LDA gives a sheet of HfTe2I2 (remark: doubtful: it includes the strain energy of another functional's geometry) a formation energy of -0.8 eV/atom.
LDA predicts that ordered InP0.5Sb0.5 [R3m] has a formation energy of -0.1 eV/atom.
PBE predicts that AsGaP2Sb2 [Imm2] (remark: doubtful: it includes the strain energy of another functional's geometry) has a formation energy of 0.1 eV/atom.
PBEsol gives IrMn3P [P-4m2] (remark: doubtful: it includes the strain energy of another functional's geometry) a formation energy of 0.3 eV/atom.
In experiments on SnS (Pnma), the formation enthalpy is -25 kcal/mol (298 K). r2SCAN predicts that rock-salt SnS [Fm-3m] (remark: doubtful: it includes the strain energy of another functional's geometry) has a formation energy of -0.4 eV/atom.
r2SCAN gives NbWO4 [I-4m2] a formation energy of -2.3 eV/atom.
WC gives Ge3N2O3 [Cmc21] a formation energy of -0.9 eV/atom.
r2SCAN predicts that SbTe2V2 [P63/mmc] (remark: doubtful: it includes the strain energy of another functional's geometry) has a formation energy of -0.3 eV/atom.
PET-OMat-S (machine-learned potential) predicts that CaMn2Se3 [P-3m1] (remark: not the ground state) has a formation energy of -0.9 eV/atom.
PW91 gives CaO6SnZr2 [P4/mmm] (remark: doubtful: it includes the strain energy of another functional's geometry) a formation energy of -2.9 eV/atom.
PET-OMat-S (machine-learned potential) predicts that Zr2VWMn4 [R-3m] has a formation energy of -0.1 eV/atom.
PBE predicts that beta-Y2Si2O7 [C2/m] has a formation energy of -3.3 eV/atom.